layered hexagonal (held flat) GaN with Lu on 8.33% of the cation sites, clamped to the wurtzite phase's (0001) plane at +1% biaxial strain, one quasi-random Ga44Lu4N48 cell; r2SCAN+rVV10 (remark: not checked against measurements); film energy relative to the wurtzite-type film: 465.2 meV per formula unit
Y-substituted GaN in the layered hexagonal phase, kept flat, with Y at 16.7% cation-site occupancy, wz (0001) in-plane lattice, ε_∥ = +3%, 1 SQS, Ga40Y8N48; r2SCAN+rVV10 (remark: not checked against measurements); film energy relative to the wurtzite-type film: 321.4 meV per formula unit
B-substituted Al0.67Sc0.33N in the layered hexagonal phase, kept flat, with B at 16.7% cation-site occupancy, wz (0001) in-plane lattice, ε_∥ = -2%, 1 SQS, Al24Sc16B8N48; HSE06 on r2SCAN+rVV10 geometries (remark: not checked against measurements); film energy relative to the wurtzite-type film: 236.3 meV per formula unit
La-substituted AlN in the layered hexagonal phase, kept flat, with La at 16.7% cation-site occupancy, wz (0001) in-plane lattice, ε_∥ = +2%, 1 SQS, Al40La8N48; r2SCAN+rVV10 (remark: not checked against measurements); film energy relative to the wurtzite-type film: 351.6 meV per formula unit
Sc-substituted AlN in the layered hexagonal phase, kept flat, with Sc at 25% cation-site occupancy, wz (0001) in-plane lattice, ε_∥ = -2%, 1 SQS, Al36Sc12N48; HSE06 on r2SCAN+rVV10 geometries (remark: not checked against measurements); film energy relative to the wurtzite-type film: 434.1 meV per formula unit
Ga-substituted Al0.75Sc0.25N in the layered hexagonal phase, kept flat, with Ga at 8.33% cation-site occupancy, wz (0001) in-plane lattice, ε_∥ = 0%, 1 SQS, Al32Sc12Ga4N48; r2SCAN+rVV10 (remark: not checked against measurements); film energy relative to the wurtzite-type film: 307.5 meV per formula unit
layered hexagonal (held flat) AlN with Zn on 8.33% of the cation sites and Si on 8.33% of the cation sites, clamped to the wurtzite phase's (0001) plane at -3% biaxial strain, one quasi-random Al40Zn4Si4N48 cell; GGA-PBEsol (remark: not checked against measurements); film energy relative to the wurtzite-type film: 650.8 meV per formula unit
Sc-substituted AlN in the layered hexagonal phase, kept flat, with Sc at 41.7% cation-site occupancy, wz (0001) in-plane lattice, ε_∥ = +2%, 1 SQS, Al28Sc20N48; DFT-LDA (remark: not checked against measurements); film energy relative to the wurtzite-type film: 16.8 meV per formula unit
In-substituted AlN in the layered hexagonal phase, kept flat, with In at 33.3% cation-site occupancy, wz (0001) in-plane lattice, ε_∥ = +1%, 1 SQS, Al32In16N48; r2SCAN meta-GGA (remark: not checked against measurements); film energy relative to the wurtzite-type film: 457.5 meV per formula unit
Mg-substituted ZnO in the layered hexagonal phase, kept flat, with Mg at 50% cation-site occupancy, wz (0001) in-plane lattice, ε_∥ = +1%, 1 SQS, Zn24Mg24O48; DFT-LDA (remark: not checked against measurements); film energy relative to the wurtzite-type film: 120.8 meV per formula unit
La-substituted GaN in the layered hexagonal phase, kept flat, with La at 16.7% cation-site occupancy, wz (0001) in-plane lattice, ε_∥ = 0%, 1 SQS, Ga40La8N48; r2SCAN meta-GGA (remark: not checked against measurements); film energy relative to the wurtzite-type film: 434.2 meV per formula unit
layered hexagonal (held flat) ZnO with Mg on 66.7% of the cation sites, clamped to the wurtzite phase's (0001) plane at +1% biaxial strain, one quasi-random Mg32Zn16O48 cell; r2SCAN meta-GGA (remark: not checked against measurements); film energy relative to the wurtzite-type film: 88.8 meV per formula unit
Y-substituted Al0.67Sc0.33N in the layered hexagonal phase, kept flat, with Y at 8.33% cation-site occupancy, wz (0001) in-plane lattice, ε_∥ = +3%, 1 SQS, Al28Sc16Y4N48; HSE06 on r2SCAN+rVV10 geometries (remark: not checked against measurements); film energy relative to the wurtzite-type film: 75.2 meV per formula unit
layered-hexagonal ZnO with zero layer buckling imposed, ε_xx = ε_yy = +1% referred to the wurtzite phase's (0001) plane; r2SCAN+rVV10 (remark: not checked against measurements); film energy relative to the wurtzite-type film: 197.8 meV per formula unit
Sc-substituted GaN in the layered hexagonal phase, kept flat, with Sc at 41.7% cation-site occupancy, wz (0001) in-plane lattice, ε_∥ = -1%, 1 SQS, Ga28Sc20N48; GGA-PBEsol (remark: not checked against measurements); film energy relative to the wurtzite-type film: 300.7 meV per formula unit
Y-substituted Al0.75Sc0.25N in the layered hexagonal phase, kept flat, with Y at 8.33% cation-site occupancy, wz (0001) in-plane lattice, ε_∥ = +2%, 1 SQS, Al32Sc12Y4N48; DFT-LDA (remark: not checked against measurements); film energy relative to the wurtzite-type film: 115.9 meV per formula unit
Sc-substituted GaN in the layered hexagonal phase, kept flat, with Sc at 50% cation-site occupancy, wz (0001) in-plane lattice, ε_∥ = 0%, 1 SQS, Ga24Sc24N48; r2SCAN+rVV10 (remark: not checked against measurements); film energy relative to the wurtzite-type film: 172.9 meV per formula unit
Mg-substituted ZnO in the layered hexagonal phase, kept flat, with Mg at 16.7% cation-site occupancy, wz (0001) in-plane lattice, ε_∥ = +3%, 1 SQS, Zn40Mg8O48; r2SCAN+rVV10 (remark: not checked against measurements); film energy relative to the wurtzite-type film: 82.6 meV per formula unit
Lu-substituted AlN in the layered hexagonal phase, kept flat, with Lu at 16.7% cation-site occupancy, wz (0001) in-plane lattice, ε_∥ = +3%, 1 SQS, Al40Lu8N48; GGA-PBEsol (remark: not checked against measurements); film energy relative to the wurtzite-type film: 156.6 meV per formula unit
Lu-substituted GaN in the layered hexagonal phase, kept flat, with Lu at 16.7% cation-site occupancy, wz (0001) in-plane lattice, ε_∥ = +1%, 1 SQS, Ga40Lu8N48; GGA-PBEsol (remark: not checked against measurements); film energy relative to the wurtzite-type film: 383.1 meV per formula unit
Sc-substituted AlN in the layered hexagonal phase, kept flat, with Sc at 16.7% cation-site occupancy, wz (0001) in-plane lattice, ε_∥ = -3%, 1 SQS, Al40Sc8N48; GGA-PBEsol (remark: not checked against measurements); film energy relative to the wurtzite-type film: 540.7 meV per formula unit
layered hexagonal (held flat) GaN with Gd on 8.33% of the cation sites, clamped to the wurtzite phase's (0001) plane at +3% biaxial strain, one quasi-random Ga44Gd4N48 cell; HSE06 on r2SCAN+rVV10 geometries (remark: not checked against measurements); film energy relative to the wurtzite-type film: 389.9 meV per formula unit
layered-hexagonal GaN with zero layer buckling imposed, ε_xx = ε_yy = +3% referred to the wurtzite phase's (0001) plane; DFT-LDA (remark: not checked against measurements); film energy relative to the wurtzite-type film: 438.9 meV per formula unit
layered hexagonal (held flat) Al0.75Sc0.25N with B on 8.33% of the cation sites, clamped to the wurtzite phase's (0001) plane at +3% biaxial strain, one quasi-random Al32Sc12B4N48 cell; GGA-PBEsol (remark: not checked against measurements); film energy relative to the wurtzite-type film: 84.9 meV per formula unit
layered hexagonal (held flat) Al0.67Sc0.33N with B on 8.33% of the cation sites, clamped to the wurtzite phase's (0001) plane at -2% biaxial strain, one quasi-random Al28Sc16B4N48 cell; HSE06 on r2SCAN+rVV10 geometries (remark: not checked against measurements); film energy relative to the wurtzite-type film: 266.3 meV per formula unit
layered hexagonal (held flat) GaN with In on 33.3% of the cation sites, clamped to the wurtzite phase's (0001) plane at 0% biaxial strain, one quasi-random Ga32In16N48 cell; r2SCAN+rVV10 (remark: not checked against measurements); film energy relative to the wurtzite-type film: 519.8 meV per formula unit
Sc-substituted GaN in the layered hexagonal phase, kept flat, with Sc at 25% cation-site occupancy, wz (0001) in-plane lattice, ε_∥ = -1%, 1 SQS, Ga36Sc12N48; HSE06 on r2SCAN+rVV10 geometries (remark: not checked against measurements); film energy relative to the wurtzite-type film: 448.4 meV per formula unit
B-substituted AlN in the layered hexagonal phase, kept flat, with B at 4.17% cation-site occupancy, wz (0001) in-plane lattice, ε_∥ = +3%, 1 SQS, Al46B2N48; DFT-LDA (remark: not checked against measurements); film energy relative to the wurtzite-type film: 207.3 meV per formula unit
B-substituted GaN in the layered hexagonal phase, kept flat, with B at 8.33% cation-site occupancy, wz (0001) in-plane lattice, ε_∥ = -1%, 1 SQS, Ga44B4N48; HSE06 on r2SCAN+rVV10 geometries (remark: not checked against measurements); film energy relative to the wurtzite-type film: 508.5 meV per formula unit
B-substituted AlN in the layered hexagonal phase, kept flat, with B at 16.7% cation-site occupancy, wz (0001) in-plane lattice, ε_∥ = +2%, 1 SQS, Al40B8N48; HSE06 on r2SCAN+rVV10 geometries (remark: not checked against measurements); film energy relative to the wurtzite-type film: 283.6 meV per formula unit
Lu-substituted AlN in the layered hexagonal phase, kept flat, with Lu at 8.33% cation-site occupancy, wz (0001) in-plane lattice, ε_∥ = +2%, 1 SQS, Al44Lu4N48; DFT-LDA (remark: not checked against measurements); film energy relative to the wurtzite-type film: 224.8 meV per formula unit
Mg-substituted ZnO in the layered hexagonal phase, kept flat, with Mg at 33.3% cation-site occupancy, wz (0001) in-plane lattice, ε_∥ = +2%, 1 SQS, Zn32Mg16O48; r2SCAN meta-GGA (remark: not checked against measurements); film energy relative to the wurtzite-type film: 104.7 meV per formula unit